Computed values

Compound  Space group  Method  Remark  Formation energy referenced to the R-3m phases of Ba3Nb2O8 and Pb3Nb2O8 [meV/atom]
rhombohedral BaPb2Nb2O8  R3m  LDA  doubtful: it includes the strain energy of another functional's geometry  6.692